- monoclinic Au$_3$Sn$_2$Sb$_2$(110) surface (#12), 8.1-Å-thick slab: HSE06 (remark: doubtful: it includes the strain energy of another functional's geometry) γ$_{surf}$ 0.47 J m-2
- orthorhombic Y$_2$Co$_2$Zn(100) surface (#71), 6.1-Å-thick slab: r²SCAN γ$_{surf}$ 1.53 J m-2